| compound | case | theory | remark | typical nearest Ta–Ta distance [Å] | characteristic distance from Ta to its nearest C neighbour [Å] | characteristic distance from Ta to its nearest Ru neighbour [Å] | typical nearest C–C distance [Å] | characteristic distance from C to its nearest Ru neighbour [Å] | typical nearest Ru–Ru distance [Å] |
|---|---|---|---|---|---|---|---|---|---|
| amorphous Ru60Ta15C25 | melt-quenched | DFT-PBEsol | some light atoms bonded to each other; a learned potential made the glass | 3.05 | 2.20 | 2.61 | 2.99 | 2.00 | 2.59 |